Q: What does PBEsol+U give for Mg2SeSO8 (space group Amm2)?
A: The mean electron mass is 0.65 m_e.

Task: estimate the AM05 result for NiAl₃ (space group No. 166).
Answer: energy of formation -0.2 eV/atom
Experimentally, NiAl3 (orthorhombic, Pnma) has a formation enthalpy of -36 kcal/mol, or -0.39 eV/atom (298 K).

Task: estimate the r2SCAN result for LaTaO₄ (space group No. 36).
Answer: energy of formation -3.6 eV/atom

Q: What does LDA give for WCrN₂ (space group No. 156) (constrained to the WMoN₂ lattice) (remark: doubtful)?
A: The density of states within about 0.2 eV of the Fermi level is 0.585 states/eV per atom and the mean Fermi velocity is 2.293 10⁵ m/s.